First-principles data

tetragonal Rb3UF8 in I4/mmm, No. 139 / r²SCAN+U / EFG tensor eigenvalue Vzz for F: 6.10 ×10²¹ V/m² / (Vxx − Vyy)/Vzz at the F site: 0.13
LaNiRh4Sn2 in R-3m / r2SCAN / EFG tensor eigenvalue Vzz for La: -16.9 ×10²¹ V/m² / (Vxx − Vyy)/Vzz at the La site: 0.00 / unsigned quadrupole coupling constant (QCC) of La: 84.1 MHz / highest-frequency La NQR line: 18.0 MHz / EFG tensor eigenvalue Vzz for Ni: 3.61 ×10²¹ V/m² / (Vxx − Vyy)/Vzz at the Ni site: 0.00
tetragonal Sr4SiAs4 in P42/nmc, No. 137 / r²SCAN+rVV10 / EFG tensor eigenvalue Vzz for Sr: -2.51 ×10²¹ V/m² / (Vxx − Vyy)/Vzz at the Sr site: 0.91 / unsigned quadrupole coupling constant (QCC) of Sr: 18.5 MHz / highest-frequency Sr NQR line: 2.87 MHz / EFG tensor eigenvalue Vzz for Si: 0.193 ×10²¹ V/m² / (Vxx − Vyy)/Vzz at the Si site: 0.00
pyrite-type PdAs2 / r2SCAN / EFG tensor eigenvalue Vzz for As: 5.39 ×10²¹ V/m² / (Vxx − Vyy)/Vzz at the As site: 0.00 / unsigned quadrupole coupling constant (QCC) of As: 40.5 MHz / highest-frequency As NQR line: 20.3 MHz
rhombohedral CaMnSe2 in R-3m, No. 166 / r2SCAN / EFG tensor eigenvalue Vzz for Ca: -0.24 ×10²¹ V/m² / (Vxx − Vyy)/Vzz at the Ca site: 0.09 / unsigned quadrupole coupling constant (QCC) of Ca: 0.232 MHz / highest-frequency Ca NQR line: 0.050 MHz / EFG tensor eigenvalue Vzz for Mn: 0.50 ×10²¹ V/m² / (Vxx − Vyy)/Vzz at the Mn site: 0.04
cubic ZrGa3 in Pm-3m, No. 221 / r2SCAN / EFG tensor eigenvalue Vzz for Zr: 0.00 ×10²¹ V/m² / EFG tensor eigenvalue Vzz for Ga: 7.49 ×10²¹ V/m² / (Vxx − Vyy)/Vzz at the Ga site: 0.00 / unsigned quadrupole coupling constant (QCC) of Ga: 31.0 MHz / highest-frequency Ga NQR line: 15.5 MHz
triclinic Li4WO5 in P-1, No. 2 / r2SCAN / EFG tensor eigenvalue Vzz for W: -21.3 ×10²¹ V/m² / (Vxx − Vyy)/Vzz at the W site: 0.46
tetragonal La4O4ICl3 in P4mm, No. 99 / r²SCAN+rVV10 / EFG tensor eigenvalue Vzz for I: 3.06 ×10²¹ V/m² / (Vxx − Vyy)/Vzz at the I site: 0.00 / unsigned quadrupole coupling constant (QCC) of I: 51.0 MHz / highest-frequency I NQR line: 15.3 MHz
rhombohedral NpZr3N6 in R-3, No. 148 / r2SCAN / EFG tensor eigenvalue Vzz for Zr: -9.55 ×10²¹ V/m² / (Vxx − Vyy)/Vzz at the Zr site: 0.47 / unsigned quadrupole coupling constant (QCC) of Zr: 40.6 MHz / highest-frequency Zr NQR line: 11.7 MHz
hexagonal Sc3ZnAl3Si2 in P-62m, No. 189 / r2SCAN / EFG tensor eigenvalue Vzz for Si: -2.13 ×10²¹ V/m² / (Vxx − Vyy)/Vzz at the Si site: 0.00
La2AlSi2 in P4/mbm / r2SCAN / EFG tensor eigenvalue Vzz for La: 7.21 ×10²¹ V/m² / (Vxx − Vyy)/Vzz at the La site: 0.27 / unsigned quadrupole coupling constant (QCC) of La: 35.9 MHz / highest-frequency La NQR line: 7.64 MHz / EFG tensor eigenvalue Vzz for Al: -1.72 ×10²¹ V/m² / (Vxx − Vyy)/Vzz at the Al site: 0.00
monoclinic SrPd3Au9 in C2/m, No. 12 / r2SCAN / EFG tensor eigenvalue Vzz for Sr: 1.84 ×10²¹ V/m² / (Vxx − Vyy)/Vzz at the Sr site: 0.49 / unsigned quadrupole coupling constant (QCC) of Sr: 13.6 MHz / highest-frequency Sr NQR line: 2.21 MHz